{"formula": "Ca2Mg3Zn", "sg": "R-3m", "case": "neutral Zn-on-Mg antisite, 24-atom cell", "xc": "r2SCAN", "density of states within about 0.4 eV of the Fermi level [states/eV per atom]": 0.596}
{"formula": "Ti3Nb3Si4", "sg": "Amm2", "case": "neutral Ti vacancy (6-fold site), 30-atom cell", "xc": "r2SCAN", "density of states within about 0.4 eV of the Fermi level [states/eV per atom]": 0.511}
{"formula": "Mg2Mo3O8", "sg": "P63mc, #186", "xc": "r2SCAN-L", "remark": "doubtful: the cell's symmetry or starting geometry may have kept it from a lower structure", "density of states within about 0.4 eV of the Fermi level [states/eV per atom]": 0.056}
{"formula": "CaY2SnN", "sg": "P4/mmm, #123", "case": "point defect Sn(i)^{×}, periodic cell with 30 atoms", "xc": "r2SCAN+D3(BJ)", "density of states within about 0.4 eV of the Fermi level [states/eV per atom]": 0.318}
{"formula": "Ca2ScPt7P3", "sg": "I-4m2, #119", "case": "point defect Pt(P)^{×} (4-fold site), periodic cell with 26 atoms", "xc": "r2SCAN+D3(BJ)-ATM", "density of states within about 0.4 eV of the Fermi level [states/eV per atom]": 0.375}
{"formula": "RhCu3Al6", "sg": "P3m1, #156", "case": "point defect Ga(Al) (site 1 of 6), 1-in-18 replacement", "xc": "HISS", "density of states within about 0.4 eV of the Fermi level [states/eV per atom]": 0.147}
{"formula": "LaAu7Zn5", "sg": "C2, #5", "case": "point defect Pt(Au) (next to 9 Au, 1 La and 4 Zn), 1-in-14 replacement", "xc": "r2SCAN", "density of states within about 0.4 eV of the Fermi level [states/eV per atom]": 0.326}
{"formula": "Au6AgIn2", "sg": "P42/mnm", "xc": "PBEsol", "density of states within about 0.4 eV of the Fermi level [states/eV per atom]": 0.260}
{"formula": "Pd5Si", "sg": "Cmcm, #63", "case": "point defect V(Si)^{×}, periodic cell with 36 atoms", "xc": "HSE06", "density of states within about 0.4 eV of the Fermi level [states/eV per atom]": 0.486}
{"formula": "TiNbW2N4", "sg": "Amm2", "case": "neutral W vacancy (site 2 of 2), 24-atom cell", "xc": "PBEsol", "density of states within about 0.4 eV of the Fermi level [states/eV per atom]": 0.238}
{"formula": "Hf2ZrTaS8", "sg": "P2/m, #10", "case": "point defect V(S)^{×} (site 3 of 4), periodic cell with 24 atoms", "xc": "GAM", "density of states within about 0.4 eV of the Fermi level [states/eV per atom]": 0.467}
{"formula": "Pd2SnTe3Se3", "sg": "Cm, #8", "case": "point defect H(i)^{×}, periodic cell with 27 atoms", "xc": "r2SCAN", "density of states within about 0.4 eV of the Fermi level [states/eV per atom]": 0.415}